First-principles data

the gas-phase ion-pair formation e⁻ + NiCl2(NCMe) → NiCl2⁻ + MeCN⁺ + e⁻, NCMe: acetonitrile | r²SCAN-D4//ωB97X-D3(BJ) (remark: not checked against measurements) | thermochemical threshold at 0 K 9.98 eV
Ni5Al3 (#65), upper face (001), I parallel to the (001) plane and ⊥ [110], single grain, diffuse surfaces (p = 0), lattice parameters with a less than b | r²SCAN + a Boltzmann size-effect model (remark: not checked against measurements; its bulk resistivity comes from a calculation that missed its lab check) | resistivity of a 5 nm wide square wire at 295 K 41.2 μΩ·cm | resistivity of a 10 nm wide square wire at 295 K 27.6 μΩ·cm | resistivity of a 20 nm wide square wire at 295 K 20.7 μΩ·cm
dehydrated a-SiO2 (strained, exposed Si sites, 1.4 free OH nm⁻²), C atom (bonded to 2 H and 2 C; one of 2 alike) of intact adsorbed BuNH2, surface concentration Γ = 0.69 nm⁻² | r²SCAN+rVV10 (remark: one small patch, and a learned potential made the glass; the surface is metastable, as it has a lower form) | d_min(C–H) 1.09 Å | C-H bond length (max) 1.10 Å | minimum C–C bond length 1.52 Å | longest C–C bond length 1.53 Å | perpendicular height above the outermost heavy atom of the adsorbate-free substrate 0.6 Å
gaseous RuCl2(CO)2, name: dicarbonyldichlororuthenium | ωB97M-V//ωB97X-D3(BJ) (remark: a ground state's spin is unsure) | cation relaxation energy (E_relaxed − E_neutral geometry) -0.30 eV
Si-F cleavage reaction between the OH⁻ anion and halogen-etched silicon in aqueous media (cluster model: SiH(SiH3)2-F), extra explicit waters: 3, etchant: 1 M, mechanism: associative | LC-ωPBE-D3(BJ)/SMD//B3LYP-D4 (remark: this method missed its lab check; the change with temperature is unreliable; rough, as its top isn't a saddle) | log10 of the per-bond transition state theory rate in s⁻¹ at 80 °C in 1 M etchant 5.8
gaseous TeH(iBu) | PBE0-D3(BJ) | μ 1.53 D | highest occupied molecular orbital (HOMO) energy -6.05 eV | calculated HOMO–LUMO gap 5.43 eV | zero-point energy (ZPE) 337.5 kJ mol⁻¹ | molar entropy under standard conditions of pressure, 298 K 368 J/(mol K) | harmonic frequency of the mode with the highest IR intensity 3122 cm⁻¹
cleavage of the TaCl3–I bond in gas-phase TaCl3I | ωB97M-V//ωB97X-D3(BJ) (remark: not checked against measurements; includes a large, rough spin-orbit shift; a ground state's spin is unsure; spin-contaminated) | bond cleavage energy at 0 K 2.74 eV
lanthanum-doped Hf0.5Zr0.5O2 in the polar Pca2_1 phase, La on 6.25% of cation sites with compensating V_O on 1.56% of O sites, (001) thin film, in-plane biaxial strain 0%, one Hf15Zr15La2O63 quasirandom supercell, homogeneous ferroelectric switching along the polar/spacer layer-exchange path | HSE06 on r²SCAN+rVV10 geometries (remark: not checked against measurements; the band's highest image may be no saddle) | ΔE_sw (switching barrier) 49.4 meV per formula unit
Si-terminated bare CoSi2(111) surface (outermost trilayer Si-Co-Si), surface Co atom (bonded to 7 Si, and to Al of the adsorbate; 0.6 Å below the adsorbate-free surface's top heavy atom; one of 2 alike) beside reacted AlHMe2 (split into CH3Al (on Co and Si), H (on Co and Si) and CH3 (on Si)), surface concentration Γ = 0.91 nm⁻² | r²SCAN ΔSCF on r²SCAN+rVV10 geometries (remark: its lab check passed, but had no case like this; other products may be lower) | cobalt 2p3/2 core-electron binding energy shift (ΔCEBE) from the same level in the substrate -0.27 eV | initial-state component of the Co 2p3/2 binding energy shift with respect to the substrate line -0.15 eV | Co 2p3/2 core-level shift from the substrate line (final-state part only) -0.12 eV
amorphous In-Zn oxide (In:Zn = 2:1), O atom (bonded to 4 In; 3.36 Å from the defect) at an O vacancy (charge +2; the missing O was bonded to 3 In; nearest metals In at 2.2 Å, In at 2.4 Å, In at 2.6 Å, In at 3.2 Å and Zn at 3.3 Å) | DFT-r2SCAN (remark: such values missed their lab check; a learned potential made the glass) | ¹⁷O quadrupole coupling constant (C_Q) 1.01 MHz | η_Q 0.69
Ir(cod) adsorbed on Ir(111), cod: 1,5-cyclooctadiene | r²SCAN+rVV10//rev-vdW-DF2 (remark: the same calculation in rev-vdW-DF2 missed its lab check) | E_f [reference phases: Ir(s), CH4(g), H2(g)] 7.26 eV
NiSi (#62), free-standing 0.77 nm thick (100) film, 12 atomic layers, Si termination top and bottom, bulk-truncated d_12(Si–Ni) = 0.87 Å, ordered H adatoms (5.4 nm⁻²) on the top face only | RPBE on rescaled r²SCAN geometries | N(E_F) per atom of the conductor 0.759 states/(eV atom)
initially clean NiAl(110) after adsorption of 13.0 O atoms per nm², 0.92 nm² supercell | r²SCAN+rVV10 (remark: a rebuilt layer, which a real surface needn't reach; r2SCAN+rVV10's magnetism here may be an artefact) | mean Bader charge before modification of surface Al bonded to 1 O of the added atoms 1.51 e | mean net atomic charge (Bader) after modification, surface Al with 1 added O neighbours 1.97 e | average initial length of the Al–Ni back bonds left unbroken by the modification, for surface Al atoms that bond to 1 added O 2.510 Å | mean Al–Ni back-bond length after modification, intact back bonds of surface Al bonded to 1 added O 2.518 Å
a 2-atom Cu cluster on Si(100)-(2×1), with one F on each dimer atom, lowest form found, including any reaction with the surface | HSE06+D3(BJ)//r²SCAN+rVV10 (remark: the same calculation in r2SCAN+rVV10 missed its lab check; an atom lies within the surface; includes the cost of raising sunken adatoms to the surface; it reacts with the surface, and a lower structure may well be missing) | island binding energy per atom with respect to well-separated adatoms (> 0 if bound) 0.32 eV
first saddle point along the path for aqueous-phase Si–N cleavage by HF2⁻ in a SiH(OH)2–NHSiH3 cluster representing silicon nitride, 3 further explicit waters, etchant at 1 mol/L, associative path; at this point: Si-F forms | ωB97M-V/SMD//B3LYP-D4 | WBI of the Si–N bond to the leaving group 0.73 | IAO-derived charge of the silicon center 1.61 e | IAO atomic charge on the departing N atom -1.18 e | WBI(Si–F, forming) 0.15
amorphous Ga-Zn-O with Ga:Zn = 5:1, O atom (bonded to 2 Ga and 1 Zn; 2.14 Å from the defect) at interstitial H (charge -1; as a hydroxyl; nearest metals Ga at 2.5 Å, Ga at 2.6 Å, Ga at 2.6 Å, Ga at 2.7 Å and Ga at 2.8 Å) | DFT-r2SCAN (remark: such values missed their lab check; a learned potential made the glass; metals trap two of the electrons, and in HSE06 such forms are almost never as stable as charge +1) | ¹⁷O quadrupole coupling constant (C_Q) 3.84 MHz | η_Q 0.24
Ti-alloyed polar Pca2₁ HfO2 with Ti on 6.25% of cation sites, (001)-oriented film, ε = +1% (biaxial), one Hf30Ti2O64 special quasirandom structure, monodomain, x1 along the long cell axis, x3 along P referenced to fluorite | DFT-r2SCAN (remark: not checked against measurements) | piezoelectric stress constant e33 -1.93 C/m² | piezoelectric stress constant e31 -3.50 C/m² | piezoelectric stress constant e32 -2.08 C/m² | piezoelectric stress constant e15 -0.66 C/m² | piezoelectric stress constant e24 0.48 C/m²
a-InGaZnO (In:Ga:Zn = 3:1:2), Zn atom (bonded to 4 O at 1.95 to 2.12 Å), quenched structure 3, no defects | HSE06 on r²SCAN geometries (remark: such values missed their lab check; a learned potential made the glass) | ⁶⁷Zn quadrupolar coupling constant C_Q 34.1 MHz
wurtzite Ga0.75Sc0.25N doped with 25% Al on the cation sites, stress-free, Ga24Sc12Al12N48 SQS supercell, one configuration, monodomain | DFT (LDA) (remark: not checked against measurements) | piezoelectric stress constant e33 1.87 C/m² | piezoelectric stress constant e31 -0.62 C/m² | piezoelectric stress constant e15 -0.30 C/m² | piezoelectric modulus e31,f of a laterally clamped film -1.54 C/m²
the gas-phase dissociative electron attachment e⁻ + SiCl2(SH) → SiCl2⁻ + SH | ωB97M-V//ωB97X-D3(BJ) (remark: not checked against measurements) | thermochemical threshold at 0 K 0.79 eV
amorphous Ga-Zn-O with Ga:Zn = 2:1, O atom (neighbours Ga at 1.91 Å (which has 3 O), Ga at 1.98 Å (4 O), Zn at 2.09 Å (4 O), Zn at 2.28 Å (4 O); 3.56 Å from the defect) at an O vacancy holding one H (charge 0; as H on metal; the missing O was bonded to 2 Ga and 1 Zn; nearest metals Ga at 1.7 Å, Ga at 2.1 Å, Zn at 2.2 Å, Ga at 3.1 Å and Ga at 3.3 Å) | HSE06 on r²SCAN geometries (remark: a learned potential made the glass; it may ionize in a larger cell; this form is never the stable one in HSE06) | spin-up minus spin-down s-electron count in the atomic PAW sphere 0.014 electrons | α minus β p-electron population in the atom's PAW sphere 0.068 electrons
free-standing (100) slab of monoclinic (P21/c) HfO2 with 6 cation layers, O → NH substitution, 1 per 27 Å² on each side | r²SCAN+rVV10 (remark: not checked against measurements) | mean bond length of N bound to 4 cations (inside the film) 2.10 Å | mean Bader charge of N bound to 4 cations (inside the film) -1.63 e
V8N (#136), r²SCAN geometry | LAK + Boltzmann transport with a constant mean free path (remark: not checked against measurements) | orbital MR (B ⊥ I, Bλ = 100 T nm, three-axis average) 3.9 % | orbital MR (B ⊥ I, Bλ = 1000 T nm, three-axis average) 72 % | longitudinal Lorentz-force magnetoresistance Δρ/ρ_0 (three-axis mean, B × mean free path = 100 T nm) 1.6 % | longitudinal Lorentz-force magnetoresistance Δρ/ρ_0 (three-axis mean, B × mean free path = 1000 T nm) 25 %
HF2⁻-mediated Si–O bond scission in the SiO2 model cluster Si(OH)F2-OSiH3 in water, extra explicit waters: 3, etchant: 1 M, mechanism: associative | DLPNO-CCSD(T)/CBS//B3LYP-D4 plus ωB97M-V/SMD solvation (remark: this method missed its lab check) | Δ‡G at 25 °C (greatest increase from the reactants or any preceding local minimum) 37.9 kJ mol⁻¹ | log10 of the per-bond transition state theory rate in s⁻¹ at 25 °C in 1 M etchant 6.1
amorphous HfSiO4 network, one Ar atom | rev-vdW-DF2 on r²SCAN+rVV10 geometries (remark: not checked against measurements; a learned potential made the glass; in some cells the top is approximate, as no saddle converged) | median E_a for permeation (highest transition state on the easiest route through the glass vs. the free gas, n = 5 cells) 2.17 eV | median percolation barrier for diffusion through 5 glass cells, each measured from its deepest site 2.04 eV
TaSi2 (#180), F on Si's site at the stacking fault on (0001), fault vector 1/6[2-1-10] | DFT-r2SCAN (remark: not checked against measurements; a lower structure may be missing) | ΔE_seg (site adjacent to the fault plane, nearest position, negative = segregation favored) -0.447 eV | change in fault energy per 1% of sites, estimated for a dilute random solid solution -16.2 mJ/m²
aqueous conversion of [Co(C3H2O4)(OH)(H2O)3]⁻ (octahedral, quartet, ligand bound by 2 carboxyl O) to [Co(C3H2O4)(OH)(H2O)2]⁻ (trigonal bipyramidal, quartet, ligand bound by 2 carboxyl O), balanced by liquid water; ligand, in any protonation state: malonate | PBE0-D3(BJ)/SMD//B3LYP-D4 with no outer waters (remark: not checked against measurements) | ΔG°(25 °C) -14.0 kJ mol⁻¹
bare Mo(110), reaction Mo(NtBu)2(NMe2)2 → Mo(NtBu)(NMe2)2* + NtBu* (Mo(NtBu)2(NMe2)2 = bis(tert-butylimido)bis(dimethylamido)molybdenum) at a full inhibitor layer of acetylacetone (enol) (bound by Hacac → C5H7O2* + ½ H2; 3.3 per nm²), less one molecule per cell,, 1.54 nm² cell, gas at 10 Pa | transition-state theory on rev-vdW-DF2//r²SCAN+rVV10 (remark: not checked against measurements; from a constrained structure, not a true saddle; its electronic state is in doubt; with estimated vibrations) | common logarithm of the forward reaction rate coefficient (per second, from the adsorbed state) at 250 °C -35.9
InGaZnO4 quenched into the amorphous state at 270 K ps⁻¹, In atom (neighbours O at 2.06, 2.15, 2.20, 2.37 and 2.37 Å; nearest metal Ga at 3.30 Å; 4.27 Å from the defect) at an O vacancy (charge +1; the missing O was bonded to 1 In and 2 Zn; nearest metals Zn at 1.9 Å, Zn at 2.0 Å, In at 2.7 Å, Ga at 3.6 Å and Zn at 3.6 Å) | HSE06 on r²SCAN geometries (remark: a learned potential made the glass; this form is never the stable one in HSE06) | spin-up minus spin-down s-electron count in the atomic PAW sphere 0.002 electrons | α minus β p-electron population in the atom's PAW sphere 0.001 electrons | d-orbital spin population in the atom's PAW sphere 0.000 electrons
the gas-phase dissociative ionization e⁻ + AlCl2(OEt) → AlCl(OEt) + Cl⁺ + 2 e⁻ | B2GP-PLYP-D3(BJ)//ωB97X-D3(BJ) (remark: not checked against measurements) | thermochemical threshold at 0 K 17.86 eV
gas-phase reaction YCl3(AsH3) → YCl3 + AsH3 | a collision-limit estimate on ωB97M-V//PBE0-D3(BJ) (remark: not checked against measurements) | log10 of the upper limit to the high-pressure-limit rate constant (s⁻¹) at 200 °C 9.2 | log10 of the upper limit to the high-pressure-limit rate constant (s⁻¹) at 300 °C 10.5 | log10 of the upper limit to the high-pressure-limit rate constant (s⁻¹) at 400 °C 11.4
bare W(110), reaction [C2H3O2]* + Mo(NMe2)4 → NMe2* + [C2H3O2]Mo(NMe2)3* (Mo(NMe2)4 = tetrakis(dimethylamido)molybdenum) at a full inhibitor layer of acetic acid (bound by AcOH → C2H3O2* + ½ H2; 7.4 per nm²), less one molecule per cell,, 1.48 nm² cell | optB88-vdW//r²SCAN+rVV10 (remark: not checked against measurements; a structure isn't fully relaxed; from a constrained structure, not a true saddle) | energy of the transition state with respect to the separated reactants 6.07 eV | transition-state energy relative to the adsorbed state 6.67 eV